First-principles data

PET-OMat-S (machine-learned potential) gives AgC2Na in #123 a bulk modulus K of 38 GPa.